r²SCAN gives a neutral Y-on-Sc antisite in Y2Sc2Ge2N in I4/mmm (35-atom cell) a density of states within about 0.4 eV of the Fermi level of 0.600 states/eV per atom.
PET-OMAD-S (machine-learned potential) predicts that Pd6MgIn in No. 65 has a formation energy of -0.46 eV per atom.
HSE06 predicts that barium metatantalate in No. 12 has a shortest distance between two atoms of 1.814 Å.
r²SCAN predicts that Pd substituting for Rh (site 1 of 2) in Rh3Ni2CuAl6 in C2/m (1 in 9) has a density of states within about 0.4 eV of the Fermi level of 0.423 states/eV per atom.
HSE06 gives a (110)-oriented slab of ZrTiCu (ca. 9 Å thick, outermost copper exchanged for lithium) (remark: doubtful) a work function of 3.16 eV.
HSE06 predicts that Sc5Ru4Pt(101) in No. 123 (film 9.4 angstroms in thickness) has a work function of 3.39 eV.
r²SCAN gives NaCuBrI(11-20) in No. 156 (film 4.3 angstroms in thickness) an ionization energy of 4.88 eV.
HSE06 predicts that Ti6As2O in No. 12 has a density of states within about 0.4 eV of the Fermi level of 0.483 states/eV per atom.
PBEsol+DMFT gives MnMoP2(11-20) in No. 194 (film 6.4 angstroms in thickness) a largest lasting moment of a d shell in the paramagnet of 0.858 μB, a largest instantaneous moment of a d shell of 2.087 μB and a mass enhancement of the quasiparticles of 1.670.
HSE06 predicts that MgY2Ni in No. 123 has an elastic constant C33 of 54.00 GPa, an elastic constant C44 of 31.84 GPa and a Poisson's ratio (Hill average) of 0.292.
rev-vdW-DF2 gives Ti4Pt2Si3Ge in No. 38 a density of states within about 0.4 eV of the Fermi level of 0.640 states/eV per atom.
r²SCAN predicts that Hg2Zn3Se3Te2 in No. 8 has a volume of 27.5 Å³ per atom.
PET-OMat-S (machine-learned potential) gives Hf3Cu in P4/mmm (remark: without LO-TO splitting) a highest zone-center phonon of 150 cm⁻¹.
PBEsol gives a Cd substitutional on Cu (Cd_Cu) in MgCu2SiS4 in No. 31 (1 of 8 replaced) a substitution energy of 1.65 eV.
r²SCAN gives a neutral C vacancy (V_C) (next to 4 Al) in Al4Ta2C5 in No. 12 (33 atoms per supercell, pure elements as reference) a formation energy of 1.59 eV.
HSE06 predicts that V4AgS8(001) in No. 119 (film 14.4 angstroms in thickness) has a density of states within about 0.2 eV of the Fermi level of 0.097 states/eV per atom, a spin polarisation near the Fermi level of 17.11 % and a largest spin moment on one atom of 1.670 μB.
HSE06 gives a neutral O vacancy (V_O) (next to 1 Hf and 1 Mo) in Ba3Hf2MoO9 in No. 164 (30-atom simulation cell) a density of states within about 0.4 eV of the Fermi level of 0.059 states/eV per atom, a spin polarisation near the Fermi level of 99.72 %, a net spin moment of the cell of 6 μB and a largest spin moment on one atom of 1.716 μB.
PET-OMat-S (machine-learned potential) gives an Au substitutional on Ni (Au_Ni) in MgTiNi4 in No. 216 (1 of 16 replaced) a substitution energy of 0.34 eV.
HSE06 predicts that Na3SbCo2O6(010) in No. 12 (film 13.6 angstroms in thickness) has an electron affinity of 1.83 eV.
HSE06 gives Pt substituting for Cu in L10 AuCu in P4/mmm (1 in 16) a substitution energy of 0.04 eV.
HSE06 gives a neutral Rb self-interstitial (Rb_i) in Rb3PtO4 in No. 139 (32-atom simulation cell) a density of states within about 0.4 eV of the Fermi level of 0.465 states/eV per atom.
r2SCAN+SOC gives Sr2Mg4Sn3Bi in P-4m2 a density of states within about 0.4 eV of the Fermi level of 0.146 states/eV per atom.
EV93 predicts that the (11-20) surface of YScCSe in R3m (7.1 Å film) has an ionization energy of 3.54 eV.
mBEEF gives a neutral Y vacancy (V_Y) in CaYNi2As2 in No. 194 (36-atom simulation cell) a density of states within about 0.4 eV of the Fermi level of 0.572 states/eV per atom.